Calculations on Cs2AcUS4 in P2/m with HSE06 yield a calculated energy gap of 0.82 eV.
With r2SCAN, we obtain for CaCrMnP2 in I-4m2 a calculated energy gap of 0.00 eV.
Calculations on KNaMgCl4 in P21/m with r2SCAN+rVV10 yield a calculated energy gap of 5.64 eV.
With r2SCAN, we obtain for Th2Zn17-type Gd2Fe17 a calculated energy gap of 0.00 eV.